Computed values

## ZnGaPbSb₃ (101) (Imm2, orthorhombic)
r2SCAN+rVV10 results
surface energy γ: 0.56 J m-2

## rock-salt VH (331) (Fm3̄m, cubic)
r²SCAN results
surface energy γ: 2.07 J m-2